* tetragonal PrSF(001)/cubic Si(110) heterojunction, coincidence cell 2: r2SCAN+rVV10 with HSE06 band edges (remark: 4f levels left out) VBO (PrSF − Si) -2.09 eV, CBO (PrSF − Si) -1.13 eV
* tetragonal InGaP2(112) [zincblende (110)]/cubic BeTe(110) heterojunction: r2SCAN+rVV10 with HSE06 band edges VBO (InGaP2 − BeTe) -0.120 eV, CBO (InGaP2 − BeTe) -0.723 eV
* Fm-3m MgO(100) on F-43m CdSe(100), fit 3: r2SCAN+rVV10 with HSE06 band edges VBO (MgO − CdSe) -1.63 eV, CBO (MgO − CdSe) 3.67 eV
* orthorhombic SrY2O4(001)/tetragonal AlInP2(100) [zincblende (110)] heterojunction: r2SCAN+rVV10 with HSE06 band edges VBO (SrY2O4 − AlInP2) -2.04 eV, CBO (SrY2O4 − AlInP2) 1.07 eV
* orthorhombic CaCl2(100)/orthorhombic YF3(010) heterojunction: r2SCAN+rVV10 with HSE06 band edges VBO (CaCl2 − YF3) 2.61 eV, CBO (CaCl2 − YF3) -0.656 eV
* cubic KMgF3(110)/cubic CeO2(110) heterojunction: r2SCAN+rVV10 with HSE06 band edges VBO (KMgF3 − CeO2) -2.75 eV, CBO (KMgF3 − CeO2) 3.57 eV
* cubic ZnS(110)/hexagonal CuScO2(11-20) heterojunction: r2SCAN+rVV10 with HSE06 band edges VBO (ZnS − CuScO2) -0.314 eV, CBO (ZnS − CuScO2) -0.563 eV
* cubic Ar(100)/tetragonal RbAgO(110) heterojunction: r2SCAN+rVV10 with HSE06 band edges VBO (Ar − RbAgO) -6.94 eV, CBO (Ar − RbAgO) 0.592 eV
* cubic Na2S(111)/cubic Si(111) heterojunction: r2SCAN+rVV10 with HSE06 band edges VBO (Na2S − Si) -2.39 eV, CBO (Na2S − Si) 0.0765 eV
* cubic MgSc2S4(110)/cubic BeSe(110) heterojunction: r2SCAN+rVV10 with HSE06 band edges VBO (MgSc2S4 − BeSe) -1.04 eV, CBO (MgSc2S4 − BeSe) -1.77 eV
* F-43m ZnSe(110) on F-43m GaP(110): r2SCAN+rVV10 with HSE06 band edges VBO (ZnSe − GaP) -0.480 eV, CBO (ZnSe − GaP) -0.351 eV
* cubic LiF(100)/orthorhombic Ag2SO4(011) heterojunction: r2SCAN+rVV10 with HSE06 band edges VBO (LiF − Ag2SO4) -2.69 eV, CBO (LiF − Ag2SO4) 6.00 eV